| Formula | Space group | System | Functional | Result |
|---|---|---|---|---|
| 2H-tungsten diselenide | - | under biaxial strain of -1% in the (0001) plane | PBE+D3(BJ) | effective mass of electrons 0.42 m_e |
| tetragonal ScHf₄N₅ | I4/m | under uniaxial strain of -2% in the [110] direction | SevenNet-l3i5 (machine-learned potential) | volume per atom 11.5 Å^3/atom |
| orthorhombic tantala (Ta₂O₅) | Cmmm | under biaxial strain of -1.6% in the (001) plane | DFT (PBEsol) | largest Ta–ligand distance in the first coordination shell 2.160 Å; strain perpendicular to the (001) plane 0.176 % |
| rhombohedral Al₅NP₂As₂ | R3m | - | DFT (PBE) | enthalpy of formation -0.49 eV atom⁻¹ |
| CaIrO3-type sodium magnesium fluoride | - | initial space group Cmc21 | DFT (PBEsol) | aggregate shear-wave velocity V_S 3.269 km/s; Θ_D (elastic) 486.0 K |
| rhombohedral AuTlO₂ | R-3m | - | r²SCAN+rVV10 | DOS within ~0.2 eV of E_F 0.286 states/eV per atom; average Fermi velocity 3.381 10⁵ m/s |
| In3AlO6 | R3 | +2.4% biaxial strain in the (0001) plane | HSE06@PBE | calculated direct gap E_g,dir 2.882 eV |
| monoclinic TiPtSe₄ | P2/m | - | PBE+D3(BJ) | ρ 7.465 g/cm^3; average nearest-neighbour interatomic distance 2.539 Å; a-axis length 5.645 Å; length of lattice vector b 3.644 Å; c-axis lattice parameter 6.046 Å; lattice angle β of the conventional cell 91.65 ° |